- α-cristobalite SiO2(101) with 4.9 single silanols per nm², band of the O-H stretch of weakly hydrogen-bonded OH bonded to Si (3 modes per cell) at the reacting site before the step Mg-O-H* + HfCl4 → Mg-O-HfCl3* + HCl (earlier: MgCp2 binds at O-H and loses Cp as CpH, then H2O replaces the grafted group's Cp with OH, releasing CpH), 1.6 nm² cell: GGA-PBEsol (remark: such values missed their lab check in r2SCAN+rVV10; other bonds also changed, which the equation doesn't show) harmonic band position averaged over modes with intensities as weights 3457 cm⁻¹
- amorphous InGaZnO4 surface model (OH coverage = 6.9 nm⁻²), band of the O-H stretch of hydrogen-bonded OH bonded to two Zn (one mode per cell) at the reacting site before the step O-H* + O-AlMe2* → (O)2AlMe* + CH4 (earlier: AlMe3 monomer binds at O-H and loses Me as CH4), A_cell = 1.2 nm²: rev-vdW-DF2 (remark: such values missed their lab check in r2SCAN+rVV10; one small patch, and a learned potential made the glass) harmonic vibrational frequency 3361 cm⁻¹
- bare wurtzite ZnO(10-10), band of the antisymmetric Zn-O stretch of O bonded to Mo and three Zn (mixed with the antisymmetric Mo-O stretch of O bonded to Mo and three Zn; the higher in wavenumber of 2 such; one mode per cell) at the reacting site after the step MoO2Cl2 → MoO2Cl* + Cl*, A_cell = 1.3 nm²: GGA-PBEsol (remark: such values missed their lab check in r2SCAN+rVV10; the product may have lower forms; less sure, as it couples to atoms that were held) harmonic vibrational frequency 474 cm⁻¹
- 4H-silicon carbide in P63mc, S_C-N_i associate, 4H polytype, charge +1, C1 symmetry, local vibrational mode: the 2nd highest of 2 found about its light atoms: HSE06 at r2SCAN's lattice (remark: may lie within the host's longitudinal optical band) harmonic frequency 995 cm⁻¹
- Si(100)-2×1 saturated with one OH and one H per dimer (OH groups aligned on one side of the row), band of the Si-H stretch of SiH bonded to three Si (one mode per cell) at the reacting site after the step O-H* + O-HfCl3* → (O)2HfCl2* + HCl (earlier: HfCl4 binds at O-H and loses Cl as HCl), A_cell = 1.2 nm²: rev-vdW-DF2 (remark: the product may have lower forms) harmonic vibrational frequency 2079 cm⁻¹
- bare Pt(111), band of the symmetric Pt-O stretch of O bonded to three Pt (mixed with the Pt-O stretch of O bonded to Pt and Ru; one mode per cell) at the reacting site after the step RuO4 → RuO3* + O*, 1.1 nm² cell: r2SCAN+rVV10 (remark: such values missed their lab check in r2SCAN+rVV10; the product may have lower forms) harmonic vibrational frequency 452 cm⁻¹
- hydroxylated monoclinic ZrO2(001), with 7.5 bridging OH per nm², band of the O-H stretch of hydrogen-bonded OH bonded to two Zr (the lower in wavenumber of 2 such; one mode per cell) at the reacting site after the step O-H* + SiMe3(NMe2) → O-SiMe3* + HNMe2, 1.1 nm² cell: GGA-PBEsol (remark: such values missed their lab check in r2SCAN+rVV10; the product may have lower forms) harmonic vibrational frequency 3060 cm⁻¹
- cubic yttrium(III) oxide, Ge_Y-H_i associate, charge 0, C1 symmetry, local vibrational mode: the highest of 3, mainly a stretch of O-H: r²SCAN (remark: rough, as the stretch pulls hard on its neighbours) harmonic frequency 2945 cm⁻¹, harmonic LVM frequency ω after D-for-H substitution at the defect 2144 cm⁻¹, ¹⁸O-labelled mode wavenumber in the harmonic approximation (label replacing one ¹⁶O at 1.00 Å from the H of the defect) 2936 cm⁻¹
- hydroxyl-terminated α-Al2O3(0001) (15.3 μ-OH/nm²), band of the bend of OH bonded to two Al (the 2nd highest in wavenumber of 3 such; one mode per cell) at the reacting site before the step Ru(dmbd)(CO)3 → Ru(dmbd)(CO)2* + CO (dmbd = 2,3-dimethylbutadiene), A_cell = 1.4 nm²: rev-vdW-DF2 (remark: such values missed their lab check in r2SCAN+rVV10; less sure, as it couples to atoms that were held) harmonic vibrational frequency 795 cm⁻¹
- bare iridium (111) substrate, band of the antisymmetric Si-C stretch of CH3 bonded to Si (mixed with the rock of CH3 bonded to Si; one mode per cell) at the reacting site after the step SiMe3* → SiMe2* + Me* (earlier: SiMe3(NMe2) dissociates at its bond to NMe2), A_cell = 1.0 nm²: GGA-PBEsol (remark: such values missed their lab check in r2SCAN+rVV10; the product may have lower forms) harmonic vibrational frequency 637 cm⁻¹
- cadmium telluride (CdTe), Cl_Te-P_Te associate, charge 0, Cs symmetry, local vibrational mode: the highest of 4, mainly a stretch of Cd-P: RPBE at r2SCAN's lattice harmonic wavenumber for a supercell of 64 lattice sites with single-k-point sampling 323 cm⁻¹
- hydroxylated m-HfO2(-111) with 2.3 terminal and 2.3 bridging OH groups per nm², band of the bend of OH bonded to two Hf (the higher in wavenumber of 2 such; one mode per cell) at the reacting site before the step O-H* + InMe3 → O-InMe2* + CH4, A_cell = 1.3 nm²: GGA-PBEsol (remark: such values missed their lab check in r2SCAN+rVV10) harmonic vibrational frequency 1147 cm⁻¹
- gallium(III) arsenide (GaAs), Be_Ga-Ga_As associate, charge -1, C3v symmetry, local vibrational mode: the 2nd highest of 2: HSE06 at r2SCAN's lattice (remark: may lie within the host's longitudinal optical band) harmonic wavenumber for a supercell of 64 lattice sites with single-k-point sampling 303 cm⁻¹
- 2H-molybdenum(IV) sulfide, C_S-Re_Mo associate, 2H polytype, at the measured lattice, charge -1, Cs symmetry, local vibrational mode: the highest of 3, mainly a stretch of Re-C: r²SCAN harmonic frequency 633 cm⁻¹, vibrational frequency in the harmonic approximation with the defect's C labelled as ¹³C rather than ¹²C 609 cm⁻¹
- zinc-blende ZnS in F-43m, H_i-H_i associate, charge 0, D2d symmetry, local vibrational mode: the 3rd highest of 4, mainly a rattling of the whole H2 molecule: PBEsol at r2SCAN's lattice harmonic wavenumber for a supercell of 64 lattice sites with single-k-point sampling 637 cm⁻¹
- bare Ru(0001), band of the skeletal bend at N bonded to two C and Ta (mixed with the Ta-N stretch of N bonded to two C and Ta; rock of CH3 bonded to N; one mode per cell) at the reacting site after the step Ta(NMe2)5 → Ta(NMe2)4* + NMe2*, 1.0 nm² cell: rev-vdW-DF2 (remark: such values missed their lab check in r2SCAN+rVV10; the product may have lower forms) harmonic vibrational frequency 515 cm⁻¹